Computed values

compound	functional	frequency of the lowest Γ-point optical mode (negative values denote imaginary frequencies) [cm⁻¹]
α-Zr	GGA-PBE	76.41